DFT results

[HSE06 hybrid DFT] monoclinic SrFeTeO₆ (C2): formation energy = -1.65 eV/atom
[DFT (PBEsol)] orthorhombic ditungsten carbide (Pbcn): shear modulus = 180 GPa, Young's modulus = 462 GPa [experiment: W2C (β): Young's modulus = 420 GPa]
[r2SCAN+rVV10] PtSnSe (P213), neutral Se vacancy: change of the net moment by a vacancy = 0.00 μB
[r2SCAN+rVV10] tetragonal Sc₄Ga₂N (I4/mmm): shear modulus = 46 GPa, Young's modulus = 120 GPa
[r2SCAN meta-GGA] barium-I(110) surface: work function = 2.38 eV [experiment: Ba (bcc, Im-3m): work function = 2.5 eV (photoelectric)]
[r2SCAN+rVV10] orthorhombic BaLaAuS₃ (Cmcm): electrons' least distance to the next band, among the states near their edge = 0.12 eV, electron mass in the lightest direction = 0.68 mₑ, electron mass in the heaviest direction = 1.63 mₑ, distance from the electrons' edge to the other spin's = 0.00 eV, electrons' distance to the next band at their edge = 0.19 eV, holes' least distance to the next band, among the states near their edge = 0.07 eV
[r2SCAN+rVV10] triclinic CuVP₂Se₆ (P1): barrier to sliding = 1.38 meV/Å²
[r2SCAN+U] trigonal SrFe₂O₆ (P3̄1m): largest atomic moment = 2.64 μB, magnetisation = 0.00 T, lead of parallel spins over the best other order = -89 meV per magnetic atom
[r2SCAN+rVV10] monoclinic RhAl₃₁Bi₁₆Sb₁₆ (C2): volume = 30.3 Å³/atom
[r2SCAN+rVV10] CuTaF6 (R-3), (0001) surface: surface energy = 0.39 J/m2
[r2SCAN0] cubic magnesium hexafluorozirconate: volume = 15.6 Å³/atom
[r2SCAN meta-GGA] cubic AuO (F4̄3m): density = 10.97 g/cm³, cohesive energy = 2.49 eV/atom, states at Fermi level = 1.088 per eV per atom
[r2SCAN meta-GGA] triclinic FeSc₂₄Se₂₃S₂₄ (P1): largest atomic moment = 3.13 μB, magnetisation = 0.00 T, lead of parallel spins over the best other order = -3 meV per magnetic atom
[r2SCAN+U] Ca8Mo15O28(AsO4) (C2) (remark: the magnetic order is undecided): largest atomic moment = 1.78 μB, magnetisation = 0.05 T, lead of parallel spins over the best other order = -73 meV per magnetic atom
[HSE06 hybrid DFT] orthorhombic In₅SnSb₃Te (C222₁): calculated least direct gap = 0.36 eV, calculated band gap with spin-orbit coupling = 0.13 eV
[r2SCAN meta-GGA] orthorhombic La₂AgSe(010) surface (Cmcm): surface energy = 0.59 J/m2
[r2SCAN meta-GGA] Hf3Pd4As4 (Immm), (110) surface: surface energy = 0.77 J/m2
[HSE06 hybrid DFT] trigonal Na₈Tl₇Ni₈InF₄₈ (P312) (remark: the magnetic order is undecided): magnetic moment = 0.00 μB/atom
[r2SCAN+U] monoclinic Ca₃Ni₃(AsO₄)₄ (P2₁/c): magnetic moment = 0.00 μB/atom
[r2SCAN meta-GGA] La2GaN (Cmcm): volume = 22.8 Å³/atom
[r2SCAN meta-GGA] triclinic Ta₆S (P1̄), interstitial Zn atom (Znᵢ) (remark: with one S atom pushed out of its site, with the framework broken): binding energy of one added Zn atom = -1.69 eV
[HSE06 hybrid DFT] BiCrO3 (Pnma): calculated band gap = 3.30 eV [experiment: BiCrO3 (C2/c): band gap = 2.7 eV (approximate value)]
[r2SCAN meta-GGA] FeRh4Si2 (R-3m): bulk modulus = 227 GPa
[r2SCAN meta-GGA] monoclinic Sr₂Cd₃Ga (Cm): bulk modulus = 39 GPa